Q: What does DFT (PBEsol) give for LiScSeTe in R3m?
A: The average electron effective mass is 1.46 m_e.